{"formula": "NbLaBa2O6", "sg": "C2/m, no. 12", "case": "Sc replacing Ba (Sc_{Ba}), 1 in 6", "xc": "r2SCAN+D3(BJ)-ATM", "total spin moment per cell [μB]": 1, "max. atomic spin moment m_s [μB]": 0.212}
{"formula": "VRbN2", "sg": "Fd-3m, no. 227", "case": "neutral vanadium vacancy (Vac_{V}), 32-atom cell", "xc": "DFT-r2SCAN", "avg. 1NN radial relaxation around the defect (+ outward, − inward) [Å]": 0.134, "largest displacement magnitude among host-lattice atoms [Å]": 0.551}
{"formula": "(11-20)-oriented BiRbF6 surface", "sg": "R-3, no. 148", "case": "11.7 Å film", "xc": "r2SCAN+SOC", "ionization potential [eV]": 10.18}
{"formula": "ordered Sn0.5Ge0.5", "sg": "Pmma, no. 51", "xc": "DFT-PBEsol", "formation energy [eV/atom]": 0.06}
{"formula": "Hf3Ir3Co3AlIn2", "sg": "Imm2", "xc": "PBEsol+DMFT", "largest long-lived d-shell local moment in the paramagnetic state [μB]": 0.793, "max. instantaneous d moment [μB]": 1.543, "mass enhancement factor": 2.445}
{"formula": "BaBiS2F", "sg": "P4/nmm", "case": "(100) surface, 4.2 Å film", "xc": "r2SCAN+SOC", "EA [eV]": 4.36}
{"formula": "CaPtP", "sg": "P213", "case": "(001) surface, 9.3 Å film", "xc": "DFT-r2SCAN", "E_surf [J m⁻²]": 1.06}
{"formula": "Mo4Cr5", "sg": "I4/mmm", "case": "(110) surface, 18.9 Å film", "xc": "DFT-HSE06", "WF [eV]": 4.84}